Calculated properties

Ru5Rh in C2/m was studied in r2SCAN meta-GGA, where its minimum first-shell distance around Rh equals 2.625 angstrom and its maximum first-shell Rh–neighbour separation r_max equals 2.734 angstrom.
Within r2SCAN meta-GGA, LaYRh2In4 in C2/m (remark: doubtful) is found to have a minimum first-shell distance around Rh of 2.702 angstrom and a maximum first-shell Rh–neighbour separation r_max of 3.244 angstrom.